Simulation summary

Formula, Space group, Case, Theory, Remark, Result
AgGa4AlSe8, "P-42m, No. 111", -, DFT (PBEsol), -, mean electron mass 0.13 m_e
LiOsF6, "R-3, No. 148", -, rVV10+U, -, calculated band gap 1.22 eV
TaAl5, "Cm, No. 8", -, GAM, -, density of states within about 0.2 eV of the Fermi level 0.358 states/eV per atom
Ruddlesden-Popper Ba2SnO4, "I4/mmm, No. 139", strained +1.5% in shear between [001] and [100], GLLB-SC, -, calculated smallest direct gap 5.665 eV
FrTl2NbSe3S, "Cm, No. 8", -, r2SCAN meta-GGA, -, mean electron mass 0.79 m_e
orthorhombic RuB2, -, -, HSE06 hybrid DFT, without LO-TO splitting, top optical phonon 856 cm-1
Al2Zr2Zn, I4/mmm, -, HSE06 hybrid DFT, -, calculated band gap 0.00 eV
CaMo2O4, "I4_1/amd, No. 141", uniaxially strained by +2.4% along [100], HSE06 hybrid DFT, -, calculated band gap 2.09 eV